Computed values

We ran r2SCAN+rVV10 on BaAl2S4 (space group I422) (at 600 K) and found that its median heat-carrier speed in the most thermally conductive direction is 2.9 km s⁻¹ and its median τph (heat carriers, highest-κ direction) is 1.9 ps. We ran r2SCAN+rVV10 on PuBr3-type neodymium bromide (at T = 600 K) and found that its median heat-carrier speed in the most thermally conductive direction is 1.6 km s⁻¹ and its median τph (heat carriers, highest-κ direction) is 3.8 ps. When KPd₂O₃ (space group R3̄m) (at T = 300 K) is calculated with r2SCAN, the median speed of the phonons responsible for heat conduction along the hardest heat-flow direction is 1.9 km s⁻¹ and the median τph (heat carriers, lowest-κ direction) is 17 ps. When KDy2Cl7 (space group P21/c) (at 300 K) is calculated with r2SCAN+rVV10, the median speed of the phonons responsible for heat conduction along the hardest heat-flow direction is 0.98 km s⁻¹ and the median τph (heat carriers, lowest-κ direction) is 5.6 ps. We ran r2SCAN on MoO₃ (molybdenum trioxide) (space group Pna2₁) (at T = 600 K) and found that its median speed of the phonons responsible for heat conduction along the hardest heat-flow direction is 1.9 km s⁻¹ and its median τph (heat carriers, lowest-κ direction) is 1.0 ps. When La₃AsO₃ (space group C2/m) (at T = 300 K) is calculated with r2SCAN, the median heat-carrier speed in the most thermally conductive direction is 1.6 km s⁻¹ and the median τph (heat carriers, highest-κ direction) is 5.6 ps. When Mn₂PdO₆ (space group P3̄1m) (at T = 300 K) is calculated with r2SCAN+U+rVV10, the median heat-carrier speed in the most thermally conductive direction is 3.9 km s⁻¹ and the median τph (heat carriers, highest-κ direction) is 24 ps. When MgB₂O₄ (magnesium metaborate) (space group Pbcn) (at T = 600 K) is calculated with r2SCAN, the median speed of the phonons responsible for heat conduction along the hardest heat-flow direction is 2.5 km s⁻¹ and the median τph (heat carriers, lowest-κ direction) is 1.1 ps. We ran r2SCAN+U on CsCrV₂O₇ (space group P2/c) (at T = 600 K) and found that its median heat-carrier speed in the most thermally conductive direction is 1.8 km s⁻¹ and its median τph (heat carriers, highest-κ direction) is 2.4 ps. When GeAsP (space group P2₁) (at T = 300 K) is calculated with r2SCAN+rVV10, the median heat-carrier speed in the most thermally conductive direction is 2.1 km s⁻¹ and the median τph (heat carriers, highest-κ direction) is 57 ps. When Ba₂UO₂(PO₄)₂ (space group P1̄) (at T = 300 K) is calculated with r2SCAN, the median speed of the phonons responsible for heat conduction along the hardest heat-flow direction is 1.2 km s⁻¹ and the median τph (heat carriers, lowest-κ direction) is 6.9 ps. When Al₄B₆O₁₅ (space group R3) (at T = 300 K) is calculated with r2SCAN, the median speed of the phonons responsible for heat conduction along the hardest heat-flow direction is 3.4 km s⁻¹ and the median τph (heat carriers, lowest-κ direction) is 18 ps. When K2HgSnSe4 (space group I-42m) (at 300 K) is calculated with r2SCAN+rVV10, the median speed of the phonons responsible for heat conduction along the hardest heat-flow direction is 1.0 km s⁻¹ and the median τph (heat carriers, lowest-κ direction) is 17 ps. When KPt2Se3 (space group R-3m) (at 600 K) is calculated with r2SCAN+rVV10, the median heat-carrier speed in the most thermally conductive direction is 1.4 km s⁻¹ and the median τph (heat carriers, highest-κ direction) is 16 ps. When ZnMnIrO₆ (space group P3̄1c) (at T = 300 K) is calculated with r2SCAN+U, the median heat-carrier speed in the most thermally conductive direction is 2.7 km s⁻¹ and the median τph (heat carriers, highest-κ direction) is 15 ps. When MnOF (space group C2/m) (at 600 K) is calculated with r2SCAN+U, the median heat-carrier speed in the most thermally conductive direction is 3.2 km s⁻¹ and the median τph (heat carriers, highest-κ direction) is 2.1 ps.